LuPd$_2$ (I4/mmm) was studied in DFT-LDA (remark: doubtful: it includes the strain energy of another functional's geometry), where its enthalpy of formation equals -0.73 eV per atom. Pt$_2$CdSe$_3$ (P$\bar{3}$m1) was studied in DFT-LDA, where its enthalpy of formation equals -0.42 eV per atom. Within DFT-LDA, Pd$_3$Sb (I$\bar{4}$) is found to have an enthalpy of formation of -0.36 eV per atom. Within PET-OMAD-S (machine-learned potential), Pt$_2$SnSi (Pmn2$_1$) is found to have an enthalpy of formation of -0.63 eV per atom.